DFT results

r2SCAN+rVV10 run on Rb₂Ca(SeO₃)₂ (R3̄m) finished: energy above hull = 74 meV/atom, cohesive energy = 4.19 eV/atom, density = 3.10 g/cm³
r2SCAN+U run on MgMn₄O₈ (R3̄m) finished: net magnetic moment = 0.31 μB/atom
r²SCAN run on HfTiRhIr (F4̄3m) finished: reflectance (450 nm) = 40 %, reflectance (550 nm) = 33 %, reflectance (633 nm) = 40 %, reflectance (650 nm) = 42 %
r²SCAN run on Mg₄Pd₅Sn₆ (R3m) finished: mean Bader basin volume (Mg) = 6.6 Å³, mean Bader basin volume (Pd) = 26.7 Å³, mean Bader basin volume (Sn) = 26.3 Å³
r2SCAN+U run on BaZnMnF7 (P21/c) finished: shear modulus = 27.2 GPa, Young's modulus = 71.2 GPa, Poisson ratio = 0.31, density = 4.89 g/cm³, hydrostatic bulk modulus = 61.6 GPa, universal anisotropy index = 0.54
r2SCAN+U run on NaUTiO₅ (C2/c) finished: electron mass (at 5° from c) = 3.0 m_e, electron mass (at 5° from the normal to the bc plane) = 3.8 m_e, electron mass (along b) = 6.3 m_e
r²SCAN run on Bi6MgO8(SO4)2 (C2) finished: mean Bader charge (Bi) = 1.97 e, mean Bader charge (Mg) = 1.78 e, mean Bader charge (S) = 4.06 e, mean Bader charge (O) = -1.36 e
r²SCAN run on Y₄Sn₂Ge (C2/m), Mössbauer signal from 119Sn nuclei finished: isomer shift against CaSnO3 or SnO2 (Sn) = 1.84 mm/s, quadrupole splitting (Sn) = -1.63 mm/s, field gradient Vzz (Sn) = 19.0 ×10²¹ V/m², field gradient's asymmetry (Sn) = 0.46
r2SCAN+rVV10 run on Ca₃InAs₃ (Pnma) finished: formation energy = -1.20 eV/atom
r²SCAN run on Mg₃ReN₄ (Pmn2₁) finished: energy above hull = 16 meV/atom, cohesive energy = 4.75 eV/atom, density = 5.09 g/cm³, formation energy with spin-orbit coupling = -0.762 eV/atom
r²SCAN run on HfRuRhZn (Pmmm) finished: interband ε2 (0.5 eV) = 56, interband ε2 (0.75 eV) = 37, interband ε2 (1 eV) = 23, interband ε2 (1.25 eV) = 18, interband ε2 (1.5 eV) = 14, interband ε2 (2 eV) = 15
r²SCAN run on Mg₂PBr (R3̄m) finished: computed band gap = 1.64 eV
r²SCAN run on La₂MgAu₄Al₃ (P4̄m2) finished: formation energy = -0.78 eV/atom
r²SCAN run on Sc₄Rh₂AuIn (R3̄m) finished: volume = 18.7 Å³/atom
r2SCAN+rVV10 run on CsIn7S9 (Pmmn) finished: computed least direct gap = 2.07 eV
r²SCAN run on BaBiO₂(NO₃) (Cm) finished: density = 5.49 g/cm³
r2SCAN+rVV10 run on YZrTe₃ (C2/m) finished: states at the Fermi level per eV per atom of its element (Y 4d) = 0.49, states at the Fermi level per eV per atom of its element (Zr 4d) = 1.51, states at the Fermi level per eV per atom of its element (Te 5s) = 0.002, states at the Fermi level per eV per atom of its element (Te 5p) = 0.12
r²SCAN run on Sn3Ge (P-4m2) finished: formation energy = 0.04 eV/atom
r²SCAN run on Hf3CuAl3Ge2 (P-62m) finished: formation energy = -0.52 eV/atom
r²SCAN run on Y₂PdIn₈ (P4/mmm) finished: computed band gap = 0.00 eV
r²SCAN run on CoFeSe₄ (P2₁/c) finished: volume = 16.5 Å³/atom
r²SCAN run on RbCu₄Se₃ (P4/mmm) finished: width of hyperbolic range = 0.00 eV, mean interband ε2 from 800 to 2500 nm = 2.7
r2SCAN shifted to the HSE06 gap run on Pu₂Si₂O₇ (C2/m) finished: refractive index at 589 nm (at 11° from c) = 1.75, refractive index at 589 nm (at 22° from a) = 1.83, refractive index at 589 nm (along b) = 1.88
r2SCAN+rVV10 run on IrSF (R3m) finished: nearest neighbours (Ir–S) = 2.24 Å, nearest neighbours (Ir–F) = 2.27 Å
r²SCAN run on SrAgIn₃ (Cmcm) finished: interband ε2 (0.5 eV) = 54, interband ε2 (0.75 eV) = 39, interband ε2 (1 eV) = 25, interband ε2 (1.25 eV) = 23, interband ε2 (1.5 eV) = 18, interband ε2 (2 eV) = 16
r2SCAN+U run on Rb₂WF₆ (P3̄m1) finished: mean spins with what they induce (W) = 2 μB
r²SCAN run on PdAg₄Au₅ (P1̄) finished: nearest neighbours (Au–Au) = 2.85 Å, nearest neighbours (Ag–Ag) = 2.86 Å, nearest neighbours (Ag–Au) = 2.87 Å, nearest neighbours (Pd–Au) = 2.87 Å
r2SCAN+rVV10 run on Cs₂Nd₂PaS₆ (C2/m) finished: electron density of states mass = 0.85 m_e, effective density of conduction states at 300 K = 2e+19 per cm³, distance to the next conduction band of its spin = 0.10 eV, distance to the conduction bottom of the other spin = 0.08 eV, hole mass = 30 m_e, hole density of states mass = 8.6 m_e
r²SCAN run on Ga2SbP (I-42d) finished: electron mass (in the ab plane) = 0.17 m_e, electron mass (along c) = 0.18 m_e
r²SCAN run on Sr₂MnPt₃Ga₄ (P4̄m2) finished: electrons per atom (filled shells, Ga 4p) = 2.4, band centre from the Fermi level (filled shells, Ga 4p) = -2.96 eV
r²SCAN run on Ca₃Ag₇Zn₂ (R3̄m) finished: bulk modulus = 68 GPa
r²SCAN run on RhIr (I4₁/amd) finished: electrons per atom (filled shells, Rh 4d) = 8.1, band centre from the Fermi level (filled shells, Rh 4d) = -3.32 eV, electrons per atom (filled shells, Ir 5d) = 7.8, band centre from the Fermi level (filled shells, Ir 5d) = -3.75 eV